Simulation summary

double perovskite O6SbSmSr2 | r²SCAN (remark: 4f levels left out) | calculated band gap: 4.64 eV
CrGe3Te5 (space group P3m1) | HSE06 | calculated band gap: 0.00 eV
As2Ca2Cd2Te (space group No. 166) | HSE06+D3 | calculated band gap: 1.56 eV
Ir3NiRh2Ta2 (space group No. 115) | r²SCAN | calculated band gap: 0.00 eV
Ca3NSb (space group No. 194), non-spin-polarized | r²SCAN | calculated band gap: 1.31 eV
CaHgO2 (space group R-3m) | HSE06 | calculated band gap: 3.84 eV
HfK2O3 (space group No. 62) | HSE06 | calculated band gap: 5.20 eV
Mg2OsSi (space group P63/mmc) | r²SCAN | calculated band gap: 0.00 eV
GeNa2S4Si (space group No. 31) | HSE06 | calculated band gap: 2.98 eV
K6MgO24P6Ta2 (space group No. 148) | r²SCAN+rVV10 | calculated band gap: 4.13 eV
KLaNi4As4 (space group P4/mmm) | r²SCAN | calculated band gap: 0.00 eV
SrBeBiH (space group P-3m1) | G0W0 with spin-orbit coupling | calculated band gap: 0.95 eV